First-principles data

| Crystal | Symmetry | Functional | Permittivity at 633 nm (ε1) | Permittivity at 633 nm (ε2) |
|---|---|---|---|---|
| La6RuPdPt2 | R3 | DFT-r2SCAN | -0.43 | 16 |
| Ce2TiReN6 | P21/c | DFT-r2SCAN | 8.0 | 18 |
| YFeAl5 | P4/mmm | DFT-r2SCAN | 1.6 | 22 |
| Ag5In | C2/m | DFT-r2SCAN | -16 | 5.5 |